1. 4H-germanium (0001) surface (P6₃/mmc), 13.3 Å film, hydrogen-capped: PET-OMAD-S (machine-learned potential) surface energy γ relative to the bulk crystal and gas-phase H₂ 0.272 J m⁻²
2. zinc-blende SnC (F-43m), (110) surface, 9.0 Å film, hydrogen-capped: WC (remark: doubtful: it includes the strain energy of another functional's geometry) surface energy γ relative to the bulk crystal and gas-phase H₂ -0.282 J m⁻²